DFT results

Task: estimate the PBEsol result for MgBeZn2O4 (magnesium beryllium zinc oxide) (space group I-42m).
Answer: volume 10.3 A^3/atom

Task: estimate the PBEsol result for Cs2Sn2Cl5I (space group Amm2) (remark: doubtful).
Answer: average electronic part of the relative permittivity 5.529 and orientationally averaged refractive index in the long-wavelength limit 2.351

Task: estimate the PET-MAD-S 1.6 (machine-learned potential) result for Mo6GaSi (molybdenum gallium silicide) (space group Pm-3).
Answer: volume 14.9 A^3/atom

Task: estimate the MACE-MPA-0 (machine-learned potential) result for MnGa intermetallic (space group P213).
Answer: lowest optical phonon frequency at Γ (imaginary shown as negative) 68.63 1/cm

Task: estimate the HSE06 result for VTl2F4 (vanadium thallium fluoride) (space group I4/mmm) (+2.4% biaxial strain parallel to (001)).
Answer: net spin moment 0.43 μB/atom

Task: estimate the HSE06 result for SrMg7O8 (space group P3m1).
Answer: effective mass of electrons 0.36 m_0

Q: What does HSEsol give for GaInSTe (space group P-3m1) (-0.5% biaxial strain parallel to (0001))?
A: The calculated electronic band gap is 0.42 eV.

Task: estimate the PBEsol result for ZnLuAsO (space group P4/nmm) (remark: doubtful: two programs disagree under PBEsol).
Answer: κ_L along the c axis at 300 K 2.205 W/mK

Q: What does PET-OMAD-S (machine-learned potential) give for SrAuCuSi2 (strontium gold copper silicide) (space group I-4m2) ([001] axis strained uniaxially by -1.6%)?
A: The lowest optical phonon frequency at Γ (imaginary shown as negative) is 65.30 1/cm.

Task: estimate the PBEsol result for Mg2SiO4 (space group Fd-3m) (-3.6% equibiaxial strain in (001), other strain components zero).
Answer: lowest optical phonon frequency at Γ (imaginary shown as negative) 205.9 1/cm, average electronic part of the relative permittivity 3.073, orientationally averaged refractive index in the long-wavelength limit 1.753 and n_e − n_o 0.015
Measurements on unstrained Mg2SiO4 (forsterite) find a refractive index of 1.67 (at 589 nm, single value for birefringent crystal). Measurements on unstrained Mg2SiO4 (forsterite, Pnma) find a size of the birefringence of 0.035 (at 589 nm, gamma minus alpha).

Q: What does mBJ give for RbNa2CuS2 (rubidium sodium copper sulfide) (space group I4/mmm)?
A: The calculated electronic band gap is 3.36 eV.

Task: estimate the r2SCAN result for KMgAuSe2 (potassium magnesium gold selenide) (space group P2/c) (remark: without LO-TO splitting).
Answer: highest Γ-point phonon frequency 312 1/cm

Q: What does PBEsol give for β-SrCN2 (space group R-3m) (at 4 GPa)?
A: The volumetric change is -5.702 %.

Q: What does PET-OMAD-S (machine-learned potential) give for Al2Ga2As3Sb (space group C2)?
A: The ΔE_f is -0.29 eV/atom.

Task: estimate the optB86b-vdW result for Ti2TaNbC4 (titanium tantalum niobium carbide) (space group P2/m).
Answer: ΔE_f -0.84 eV/atom

Q: What does HSE06 give for Cs2OsO2F4 (space group C2/m)?
A: The calculated electronic band gap is 3.17 eV.

Task: estimate the r2SCAN+SOC result for YRuP (space group P-62m).
Answer: calculated electronic band gap 0.00 eV

Q: What does r2SCANh give for ScIn2N3 (scandium indium nitride) (space group Immm)?
A: The calculated direct band gap is 2.379 eV.

Task: estimate the r2SCAN+rVV10 result for Ag2CoSiO4 (space group I-42m).
Answer: net spin moment 0.38 μB/atom

Task: estimate the PET-OMAD-S (machine-learned potential) result for CaAg5 intermetallic (space group F-43m).
Answer: VRH Poisson's ratio 0.339, longitudinal sound speed in the polycrystalline material 3.756 km/s, aggregate shear-wave velocity V_S 1.853 km/s and Debye characteristic temperature from elastic data 231.4 K

Task: estimate the HSE06 result for RbGaH4 (rubidium gallium hydride) (space group F-43m) (+0.5% biaxial strain parallel to (111)).
Answer: calculated electronic band gap 5.89 eV

Task: estimate the PET-OMat-S+D3(BJ) (machine-learned potential) result for Ag2SrI4 (silver strontium iodide) (space group C2/m).
Answer: ΔE_f -1.06 eV/atom

Task: estimate the AM05 result for Ni3In (space group P63/mmc) (+1.5% biaxial strain in the (11-20) plane).
Answer: net spin moment 0.12 μB/atom

Task: estimate the r2SCAN result for AgSb2Sn (space group P4mm).
Answer: density 7.937 g/cm^3, average nearest-neighbor distance ⟨d_NN⟩ 3.132 angstrom, cell length a 3.453 angstrom, lattice parameter c 8.248 angstrom and Sb-site bond length averaged over the 12 nearest neighbours 3.328 angstrom